Simulation summary

PET-OMat-S (machine-learned potential) run on AgSbS2 (R-3m) finished: energy relative to the C2/c structure = 59.60 meV/atom